CuRhCr$_{2}$ (P4/mmm, tetragonal)
functional: EV93
net moment: 0.00 μB per atom

UPtGa5 (P4/mmm)
functional: WC
remark: doubtful
net moment: 0.11 μB per atom

Ir$_{4}$FeLa$_{2}$Si$_{3}$ (P$\bar{4}$m2, tetragonal)
functional: optB86b-vdW
remark: not the ground state
net moment: 0.21 μB per atom

cubic Laves phase Pt$_{2}$Pu
functional: optB86b-vdW+SOC
net moment: 1.57 μB per atom